DFT results

Within rev-vdW-DF2, SnGe3Te4 (space group Pm) is found to have a volume per atom of 29.0 Å³/atom.